A Si_Al center in α-alumina (R-3c) (charge 0, spin 1/2, about C3 symmetry, nucleus: Al with 6 O at 1.92 Å, 2.81 Å from the atom with the most spin) was studied in hybrid DFT (HSE06) (remark: this charge is never the stable one), where its quadrupole coupling eQVzz/h of ²⁷Al equals 1.76 MHz, its field-gradient asymmetry η equals 0.00, its net spin on the atom (in its Voronoi cell) equals 0.000 electrons, its net s spin on the atom (in its PAW sphere) equals -0.001 electrons, its net p spin on the atom (in its PAW sphere) equals -0.002 electrons and its net d spin on the atom (in its PAW sphere) equals -0.001 electrons.